Calculations on holes in CaMg5Bi4 (P-3m1) with r2SCAN with spin–orbit coupling (remark: The undoped crystal's own electrons and holes change the coefficient by 10 μV/K or more up to 10¹⁹ per cm³ at 300 K, up to 10²⁰ at 600 K and up to 10²⁰ at 900 K, and the second set's often at heavier doping and lower temperature too. Those values, of which some even have their sign reversed, hang on the gap, and on giving electrons and holes the same relaxation time. r2SCAN usually makes a gap too narrow. HSE06 gives these bands no gap) yield a Seebeck coefficient S at room temperature and doping concentration 1e+18 cm⁻³ of -39 μV K⁻¹, a Seebeck coefficient S at room temperature and doping concentration 1e+19 cm⁻³ of 70 μV K⁻¹ and a Seebeck coefficient S at room temperature and doping concentration 1e+20 cm⁻³ of 66 μV K⁻¹. Calculations on electron transport in HoBi2O4Br (P4/mmm) with HSE06 hybrid DFT yield a Seebeck coefficient S at room temperature and doping concentration 1e+18 cm⁻³ of -328 μV K⁻¹, a Seebeck coefficient S at room temperature and doping concentration 1e+19 cm⁻³ of -147 μV K⁻¹ and a Seebeck coefficient S at room temperature and doping concentration 1e+20 cm⁻³ of -40 μV K⁻¹. Calculations on holes in CaF2 (Fm-3m) with r2SCAN with spin–orbit coupling yield a Seebeck coefficient S at room temperature and doping concentration 1e+18 cm⁻³ of 753 μV K⁻¹, a Seebeck coefficient S at room temperature and doping concentration 1e+19 cm⁻³ of 555 μV K⁻¹, a Seebeck coefficient S at room temperature and doping concentration 1e+20 cm⁻³ of 358 μV K⁻¹ and a Seebeck coefficient S at room temperature and doping concentration 1e+21 cm⁻³ of 173 μV K⁻¹. With r2SCAN with spin–orbit coupling, we obtain for p-type carriers in AgVF6 (C2/m) (remark: The undoped crystal's own electrons and holes change the coefficient by 10 μV/K or more up to 10¹⁹ per cm³ at 900 K, and the second set's often at heavier doping and lower temperature too. Those values hang on the gap, and on giving electrons and holes the same relaxation time. r2SCAN usually makes a gap too narrow. HSE06 gives these bands a gap of 2.10 eV) a Seebeck coefficient S at room temperature and doping concentration 1e+18 cm⁻³ of 694 μV K⁻¹, a Seebeck coefficient S at room temperature and doping concentration 1e+19 cm⁻³ of 496 μV K⁻¹, a Seebeck coefficient S at room temperature and doping concentration 1e+20 cm⁻³ of 302 μV K⁻¹ and a Seebeck coefficient S at room temperature and doping concentration 1e+21 cm⁻³ of 136 μV K⁻¹. With r2SCAN with spin–orbit coupling, we obtain for p-type carriers in beta-germanium diselenide a Seebeck coefficient S at room temperature and doping concentration 1e+18 cm⁻³ of 591 μV K⁻¹, a Seebeck coefficient S at room temperature and doping concentration 1e+19 cm⁻³ of 393 μV K⁻¹, a Seebeck coefficient S at room temperature and doping concentration 1e+20 cm⁻³ of 202 μV K⁻¹ and a Seebeck coefficient S at room temperature and doping concentration 1e+21 cm⁻³ of 44 μV K⁻¹. Calculations on electron transport in BaAg2S2 (P-3m1) with r2SCAN with spin–orbit coupling yield a Seebeck coefficient S at room temperature and doping concentration 1e+18 cm⁻³ of -297 μV K⁻¹, a Seebeck coefficient S at room temperature and doping concentration 1e+19 cm⁻³ of -124 μV K⁻¹ and a Seebeck coefficient S at room temperature and doping concentration 1e+20 cm⁻³ of -34 μV K⁻¹. With r2SCAN with spin–orbit coupling, we obtain for p-type carriers in ordered Rb0.5Li0.5Br (Cmcm) a Seebeck coefficient S at room temperature and doping concentration 1e+18 cm⁻³ of 669 μV K⁻¹, a Seebeck coefficient S at room temperature and doping concentration 1e+19 cm⁻³ of 471 μV K⁻¹, a Seebeck coefficient S at room temperature and doping concentration 1e+20 cm⁻³ of 278 μV K⁻¹ and a Seebeck coefficient S at room temperature and doping concentration 1e+21 cm⁻³ of 100 μV K⁻¹. With r2SCAN with spin–orbit coupling, we obtain for p-type carriers in uranyl hydroxide (Cmce) a Seebeck coefficient S at room temperature and doping concentration 1e+18 cm⁻³ of 596 μV K⁻¹, a Seebeck coefficient S at room temperature and doping concentration 1e+19 cm⁻³ of 399 μV K⁻¹, a Seebeck coefficient S at room temperature and doping concentration 1e+20 cm⁻³ of 213 μV K⁻¹ and a Seebeck coefficient S at room temperature and doping concentration 1e+21 cm⁻³ of 91 μV K⁻¹.